Calculated properties

Task: estimate the r²SCAN result for tetragonal ZrGeO4 (I4_1/amd).
Answer: percentage change in lattice constant a for a volume change of 1% 0.40 and percentage change in lattice constant c for a volume change of 1% 0.21

Q: What does r2SCAN and r2SCAN+rVV10 give for monoclinic AgPSe3 (C2/m)?
A: The max. polar LO freq. is 466 cm^-1.

Q: What does r2SCAN+U give for monoclinic FeAs2O6 (C2/m)?
A: The phonon cut-off frequency ν_max is 777 cm^-1, the ω_LO,max at Γ is 758 cm^-1, the average phonon frequency is 439 cm^-1, the Debye temperature from the mean phonon frequency is 842 K, the width of the largest phonon bandgap is 0 cm^-1 and the zero-point energy is 81.6 meV per atom.

Q: What does r2SCAN+SOC give for p-type conduction in orthorhombic La3SbO7 (Cmcm)?
A: The absolute Seebeck coefficient S(T = 600 K) at doping level N = 1e+18 cm⁻³ is 715 μV/K, the absolute Seebeck coefficient S(T = 600 K) at doping level N = 1e+19 cm⁻³ is 516 μV/K, the absolute Seebeck coefficient S(T = 600 K) at doping level N = 1e+20 cm⁻³ is 319 μV/K and the absolute Seebeck coefficient S(T = 600 K) at doping level N = 1e+21 cm⁻³ is 133 μV/K.